With r²SCAN, we obtain for MgMn4Ge3 in P63/mmc a ρ_calc of 6.29 g cm⁻³, an energy relative to competing phases of 70 meV per atom, an E_coh per atom of 3.44 eV atom⁻¹ and a density of states at the Fermi level of 0.41 per eV per atom. With r2SCAN+rVV10, we obtain for triclinic Ag2BiGeO5 in P-1 a ρ_calc of 7.10 g cm⁻³ and an E_coh per atom of 4.05 eV atom⁻¹. Calculations on MnRuCu3As in P21/m with r²SCAN yield a maximum magnetic moment on an individual atom of 4.02 μ_B, a net magnetization of 0.00 T, an abs(P(E_F)) of 0.00 % and an energy gain of the FM state over the most stable alternative spin configuration of -32 meV per magnetic atom. Calculations on RbAu in Fm-3m with r²SCAN (remark: with spin-orbit coupling) yield an energy relative to competing phases of 101 meV per atom.